First-principles data

LDA run on Pca2_1 ZrO2:(La,Ce) with 12.5% La and 6.25% Ce on the cation sublattice and 3.12% charge-compensating V_O on the O sublattice, stress-free, one quasi-random Zr26La4Ce2O62 cell, single domain, axis 1 the long one and 3 along the polarization as counted from fluorite (remark: not checked against measurements; the polar phase is strongly distorted) finished: elastic constant C44 = 68 GPa, elastic constant C55 = 62 GPa, elastic constant C66 = 81 GPa
LDA run on Pca2_1 Hf0.5Zr0.5O2:(La,Ti) with 6.25% La and 3.12% Ti on the cation sublattice and 1.56% charge-compensating V_O on the O sublattice, stress-free, one quasi-random Zr15Hf14La2TiO63 cell, single domain, axis 1 the long one and 3 along the polarization as counted from fluorite (remark: not checked against measurements) finished: elastic constant C44 = 82 GPa, elastic constant C55 = 79 GPa, elastic constant C66 = 113 GPa